DFT results

At the r²SCAN level, Li₅SiN₃ (C222₁) shows an atomic volume of 8.5 Å3/atom.

According to GGA-PBE, CuV2Se4 (Fd-3m) has an atomic volume of 20.3 Å3/atom.